DFT results

## orthorhombic Ru5Si3 (Pbam, orthorhombic)
r²SCAN results
K_0: 268 GPa

## CdZn3Se4 (I-42m)
r2SCAN+rVV10 results
modulus of rigidity: 25 GPa
E: 66 GPa